Al₉Ga₃SrO₁₉ (space group P6₃/mmc) by r2SCAN → formation energy -3.06 eV per atom
Zn₂Pt₆B (space group Fm-3m) by r2SCAN → formation energy -0.41 eV per atom
UCa₂Tl₃S₆ (space group C2/m) by r²SCAN+rVV10 → formation energy -1.50 eV per atom
InPt₂Mg₃ (space group Cmmm) by r2SCAN → formation energy -0.61 eV per atom
Co₁₀B₃Sb (space group Fm-3m) by r2SCAN → formation energy -0.05 eV per atom
AlNi₄Zr₂Sb (space group P-3m1) by r2SCAN → formation energy -0.62 eV per atom
BiTm₆O₁₂ (space group R-3) by r2SCAN → formation energy -3.35 eV per atom
Co₃V₃Ta₆C₂ (space group Imm2) by r2SCAN → formation energy -0.40 eV per atom
NaMg2CoH8 (space group P-3m1) by r2SCAN → formation energy -0.26 eV per atom
Rb4CuAgAs2 (space group C2/m) by r²SCAN+rVV10 → formation energy -0.44 eV per atom
Sn₄Au₂Pt (space group C2/m) by r2SCAN → formation energy -0.26 eV per atom
Ga₃Zn (space group Pm-3m) by r2SCAN → formation energy 0.13 eV per atom
TiZrCN (space group R3m) by r2SCAN → formation energy -1.45 eV per atom
Pd₆CoFe (space group P4/mmm) by r2SCAN → formation energy -0.07 eV per atom
Ga₃Cu₂Ca₃ (space group Cmcm) by r2SCAN → formation energy -0.41 eV per atom
Rh₄Sc₃Ge (space group P4/mmm) by r2SCAN → formation energy -0.96 eV per atom
Rb2MgGeCl6 (space group Fm-3m) by r²SCAN+rVV10 → formation energy -1.90 eV per atom
Be₂(PO₄)(OH)·2H₂O (space group P2₁/c) by r²SCAN+rVV10 → formation energy -1.96 eV per atom
C₁₂H₁₆F₄O₄ (space group P-1) by r²SCAN+rVV10 → formation energy -0.58 eV per atom
RhNd₂LiO₆ (space group P2₁/c) by r2SCAN → formation energy -2.49 eV per atom
SnAs₃Te₆ (space group P2₁/m) by r²SCAN+rVV10 → formation energy -0.03 eV per atom
Al₅Pd₄La₂ (space group Fmmm) by r2SCAN → formation energy -0.85 eV per atom
HfCrLiSe₄ (space group P2/m) by r2SCAN → formation energy -1.30 eV per atom
MgNiIn (space group Pnma) by r2SCAN → formation energy -0.19 eV per atom
InAg₂Ca₂ (space group C2/c) by r2SCAN → formation energy -0.42 eV per atom
Ta₂Mg₂CuO₈ (space group C2/c) by r2SCAN → formation energy -2.69 eV per atom
Al₃PdTi₁₂ (space group P4/mmm) by r2SCAN → formation energy -0.26 eV per atom
AuPdSr₆ (space group R-3) by r2SCAN → formation energy -0.40 eV per atom
Mg5Rh6Sn (space group Cmmm) by r2SCAN → formation energy -0.57 eV per atom
BeGeSb₂ (space group I-42d) by r²SCAN+rVV10 → formation energy 0.01 eV per atom
Ag₄Mg₆La (space group P-6m2) by r2SCAN → formation energy -0.19 eV per atom
PuScCa₂O₆ (space group P2₁/c) by r²SCAN+U → formation energy -3.42 eV per atom